Calculated properties

HSE06 hybrid DFT predicts that AgCd2GaS4 (space group Pmn21) has a magnetic moment of 0.00 μB/atom.
r2SCAN meta-GGA gives BiCuTe2 (space group No. 156) a magnetic moment of 0.00 μB/atom.